Calculated properties

According to optB88-vdW, Hf4InB2P [No. 187] (with the lattice vectors of Nb4InB2P) has a calculated Eg of 0.00 eV.